Simulation summary

Formula  Symmetry  Case  Method  Calculated lowest direct band-gap energy E_dir [eV]
Mg3 O4 Zn1  P4̄3m  at 8 GPa  DD-r²SCANH  6.295